Q: What does RPBE give for K2PtH6 (Fm-3m)?
A: The calculated band gap is 4.3 eV.

Q: What does HSE06@PBE give for a two-dimensional crystal of BiSbS3?
A: The calculated band gap is 1.4 eV.

Task: estimate the PBE result for a two-dimensional crystal of PtPdSe2S2 (strained -0.8% along both in-plane axes).
Answer: calculated band gap 1.2 eV

Task: estimate the PBEsol result for the cadmium copper oxide CdCuO2 (P3m1) (under uniaxial strain of +2.4% in the [0001] direction).
Answer: calculated band gap 0.0 eV